Calculated properties

Compound & Case & Functional & Remark & Result \\
\hline
α-cristobalite SiO$_2$(101) slab with 4.9 single Si–OH groups per square nanometer of surface & reaction O-SiCl3* + H2 → O-SiHCl2* + HCl (co-reactant's ligand exchange; following O-H* + SiCl4 → O-SiCl3* + HCl; the grafted Si is bonded to one O of the surface), 1.63 nm² cell & r2SCAN+rVV10 & not checked against measurements & adsorption energy before reaction (negative if bound) -0.07 eV; reaction energy (from the separated reactants to the separated products) 0.95 eV; reaction energy (from the separated reactants to the separated products, at the best site found) 0.87 eV; reaction energy (from the separated reactants to the adsorbed products, before desorption) 0.71 eV; desorption energy of the gaseous product 0.25 eV \\
dimerized Si(100)-(2×1) with one terminal Si-Br bond per dimer atom & etch step (*Si)2(*SiBr)SiBr + H2O(g) → (*Si)2SiBr(OH) + *SiHBr (H2O breaking the Si-Si dimer bond), 1.18 nm² cell & r2SCAN+rVV10 & not checked against measurements & adsorption energy before reaction (negative if bound) -0.31 eV \\
(01$\bar{1}$2) surface of GaF$_3$ with one extra GaF$_3$ unit & ligand transfer F* + Hacac → acac* + HF, which hands acac to the added Ga atom (originally bonded to 6 F), 2.01 nm² cell & r2SCAN+rVV10 & not checked against measurements & adsorption energy before reaction (negative if bound) -2.25 eV; reaction energy (from the separated reactants to the adsorbed products, before desorption) -0.94 eV; reaction energy (from the separated reactants to the separated products, in the surface's lowest form found) -0.90 eV \\
F-covered monoclinic ZrO$_2$($\bar{1}$11), 18.0 F atoms/nm² & ligand transfer F* + SiCl4 → Cl* + SiFCl3, which hands Cl to a top Zr atom (originally bonded to 5 F and 3 O; already with 1 Cl in place of as many F), 1.33 nm² cell & r2SCAN+rVV10 & not checked against measurements; the starting surface has a lower form; the surface is metastable, as it has a lower form & adsorption energy before reaction (negative if bound) -0.45 eV; reaction energy (from the separated reactants to the adsorbed products, before desorption) 0.19 eV; reaction energy (from the separated reactants to the separated products, in the surface's lowest form found) 0.05 eV \\
α-AlF3(01-12) at its sixfold site & ligand transfer F* + NbCl5 → Cl* + NbFCl4, which hands Cl to a top Al atom (originally bonded to 6 F), 1.92 nm² cell & rev-vdW-DF2//r2SCAN+rVV10 & not checked against measurements & adsorption energy before reaction (negative if bound) -1.46 eV; reaction energy (from the separated reactants to the separated products) 0.13 eV; reaction energy (from the separated reactants to the adsorbed products, before desorption) -1.23 eV; desorption energy of the gaseous product 1.36 eV \\
a-Si$_3$N$_4$ with coverages of 4.3 nm⁻² for F and 4.3 nm⁻² for NH & etch step (*N)3SiF + CH3F(g) → (*N)2SiF2 + *N(CH3) (CH3F breaking the Si-N back bond), at the Si that starts bonded to F at 1.58, N at 1.73, N at 1.77 and N at 1.80 Å, whose 1.80 Å bond breaks, 1.16 nm² cell & rev-vdW-DF2//r2SCAN+rVV10 & not checked against measurements; one patch of a glass that a learned potential made; one site of one small amorphous model; the surface is metastable, as it has a lower form & adsorption energy before reaction (negative if bound) -0.37 eV \\
hydroxylated bixbyite In$_2$O$_3$(111) surface with a bridging OH density of 3.4 nm⁻² & reaction O-SnMe(NMe2)2* + H2O → O-SnMe(NMe2)(OH)* + HNMe2 (co-reactant's ligand exchange; following O-H* + SnMe(NMe2)3 → O-SnMe(NMe2)2* + HNMe2; the grafted Sn is bonded to one O of the surface), 1.78 nm² cell & RPBE//r2SCAN+rVV10 & not checked against measurements & adsorption energy before reaction (negative if bound) -0.20 eV; reaction energy (from the separated reactants to the separated products) -0.61 eV; reaction energy (from the separated reactants to the adsorbed products, before desorption) -0.23 eV; desorption energy of the gaseous product -0.38 eV \\
clean AlN(000$\bar{1}$) 2x2, Al adatom model & reaction Zn(C2H5)2(g) → ZnC2H5* + C2H5* (dissociative adsorption; ZnC2H5 goes to the N rest atom and C2H5 to the Al adatom) at an adatom and the nearest rest atom (bare Al and bare N), 1.00 nm² cell & HSE06-D3(BJ)//r2SCAN+rVV10 & not checked against measurements & adsorption energy before reaction (negative if bound) -2.72 eV; reaction energy (from the separated reactants to the product) -3.86 eV \\
non-crystalline HfF$_4$ & ligand transfer F* + HBr → Br* + HF, which hands Br to a top Hf atom (originally bonded to 6 F), 1.39 nm² cell & ωB97M-V//r2SCAN+rVV10 & not checked against measurements; one site of one small amorphous model & adsorption energy before reaction (negative if bound) -0.46 eV; reaction energy (from the separated reactants to the separated products) 0.17 eV; reaction energy (from the separated reactants to the adsorbed products, before desorption) -0.37 eV; desorption energy of the gaseous product 0.54 eV \\
LiF(100) surface & ligand transfer F* + SiHCl(CH3)2 → H* + SiFCl(CH3)2, which hands H to a top Li atom (originally bonded to 5 F), 1.18 nm² cell & ωB97M-V//r2SCAN+rVV10 & not checked against measurements & adsorption energy before reaction (negative if bound) -0.34 eV; reaction energy (from the separated reactants to the separated products, in the surface's lowest form found) 1.14 eV \\
alpha-Al$_2$O$_3$(1$\bar{1}$02) bearing 8.2 terminal F/nm² and 8.2 bridging F/nm² after fluorination & etch step *AlF + *O + HCl(g) → *AlF-Cl + *O-H (HCl splitting its H-Cl bond), at a site with one Al that starts bonded to O at 1.83, O at 1.85, O at 1.88, O at 1.94, O at 2.00 and F at 1.93 Å, 1.22 nm² cell & HSE06-D3(BJ)//r2SCAN+rVV10 & not checked against measurements; the surface is metastable, as it has a lower form & adsorption energy before reaction (negative if bound) -0.34 eV \\
(111)-oriented germanium in which every top surface atom carries one H atom & etch step (*Ge)3GeH + MeOH(g) → (*Ge)3Ge(OCH3) + H2(g) (MeOH replacing H), 1.25 nm² cell & HSE06-D3(BJ)//r2SCAN+rVV10 with a ωB97M-V cluster correction & not checked against measurements & adsorption energy before reaction (negative if bound) -0.20 eV; reaction energy (from the separated reactants to the separated products) -0.08 eV; reaction energy (from the separated reactants to the adsorbed products, before desorption) -0.15 eV; desorption energy of the gaseous product 0.07 eV \\
otherwise H-passivated 3C-SiC(001)-2×1 & reaction SiCl2(g) → SiCl2* (addition to dangling bonds; one Si atom bonds to the bare site) at a bare Si atom, a neighbouring Si bears H, 1.52 nm² cell & RPBE//r2SCAN+rVV10 & not checked against measurements & adsorption energy before reaction (negative if bound) 0.20 eV; reaction energy (from the separated reactants to the product) -0.87 eV \\
TiN(111), with a full layer of NH in the places of the next N & reaction N-H* + SiH3(NiPr2) → N-SiH3* + HNiPr2 (first ligand exchange), 0.93 nm² cell & r2SCAN+rVV10 & not checked against measurements & adsorption energy before reaction (negative if bound) -0.55 eV; reaction energy (from the separated reactants to the separated products) -0.83 eV; reaction energy (from the separated reactants to the adsorbed products, before desorption) -1.28 eV; desorption energy of the gaseous product 0.45 eV \\
β-ZrF$_4$(100) decorated with a single ZrF$_4$ unit & ligand transfer F* + Sn(acac)2 → acac* + SnF(acac), which hands acac to the added Zr atom (originally bonded to 6 F), 1.54 nm² cell & ωB97M-V//r2SCAN+rVV10 & not checked against measurements; crowded by its periodic images & adsorption energy before reaction (negative if bound) -1.84 eV \\
fluorinated anatase TiO$_2$(101) with an F coverage of 10.3 nm⁻² & ligand transfer F* + AlCl(CH3)2 → CH3* + AlFCl(CH3), which hands CH3 to a top Ti atom (originally bonded to 4 O and 2 F), 1.16 nm² cell & HSE06-D3(BJ)//r2SCAN+rVV10 & not checked against measurements; its electronic state is in doubt; the path was followed in a higher electronic state & adsorption energy before reaction (negative if bound) -0.71 eV \\